## Li5CuO4, thin (100)-oriented layer, about 10 Å thick, orientation given in the ordered crystal's axes, with sodium in place of the outermost lithium
r²SCAN results
E_vac − E_CBM: 1.08 eV

## ZnAlAsSe [R3m], (11-20) surface, 6.0 Å film
HSE12s results
remark: doubtful: it includes the strain energy of another functional's geometry
γ_surf: 0.66 J/m^2

## CrPdAs [Pnma]
PBEsol results
atomic volume: 14.8 Å³/atom

## ordered Sc0.5Al0.5N [Pmm2], neutral nitrogen-site vacancy (site 6 of 6), supercell size: 48 atoms, reference: pure elements
HSE06 results
remark: doubtful: it includes the strain energy of another functional's geometry
formation energy E_f: 4.42 eV